Computed values

- rutile SnO2 (P42/mnm), In on Sn's site next to In on Sn's site, charge +1, spin 3/2, about C1 symmetry, nucleus: In with 6 O at 2.06 to 2.29 Å, part of the defect, 2.22 Å from the atom with the most spin: r2SCAN on HSE06 geometries (remark: a lower, rearranged state exists; a state with opposed spins is lower; the ground state is unsure; the isotropic part lacks core polarization) isotropic hyperfine coupling constant a_iso for ¹¹⁵In -44.8 MHz, ¹¹⁵In anisotropic HF coupling A_aniso (A∥ = A_iso + 2A_aniso) -0.56 MHz
- 2H-MoSe₂ (P63/mmc) substitutionally doped with bromine to 6.7×10²⁰ cm⁻³ (2.08% of the selenium sites), bulk layered crystal, periodic array of neutral dopants, at the undoped r2SCAN+rVV10 lattice, no spin-orbit coupling: LAK on r2SCAN+rVV10 geometries (remark: the same calculation in HSE06 missed its lab check) calculated host band gap change from the same number of free electrons alone (jellium countercharge, no dopant atoms) 0.000 eV